[DFT (PBE)] FeMo (P4/nmm), 2 + 2 superlattice (remark: not the ground state): ρ × λ (directional average) = 7.730 10⁻¹⁶ Ω m², bulk resistivity × MFP, basal plane = 7.726 10⁻¹⁶ Ω m², c-axis resistivity–mean free path product = 7.736 10⁻¹⁶ Ω m²
[DFT (PBEsol)] FeW (P4/mmm), 3 + 3 superlattice: ρ × λ (directional average) = 9.935 10⁻¹⁶ Ω m², bulk resistivity × MFP, basal plane = 9.525 10⁻¹⁶ Ω m², c-axis resistivity–mean free path product = 10.87 10⁻¹⁶ Ω m²
[DFT (PBE)] trigonal CoIr (#164), 3/3 superlattice: ρ × λ (directional average) = 5.549 10⁻¹⁶ Ω m², bulk resistivity × MFP, basal plane = 4.709 10⁻¹⁶ Ω m², c-axis resistivity–mean free path product = 8.628 10⁻¹⁶ Ω m²
[DFT (PBE)] tetragonal CuIr (#123), 1/1 superlattice: ρ × λ (directional average) = 4.545 10⁻¹⁶ Ω m², bulk resistivity × MFP, basal plane = 4.097 10⁻¹⁶ Ω m², c-axis resistivity–mean free path product = 5.818 10⁻¹⁶ Ω m², ν_H = 0.357, longitudinal sound velocity v_l (polycrystalline) = 4.528 km/s, S-wave velocity of the polycrystalline material = 2.136 km/s